DFT results

- rhombohedral Al2 B2 O7 Sr1 (R3̄c): r²SCAN E_form -3.06 eV atom⁻¹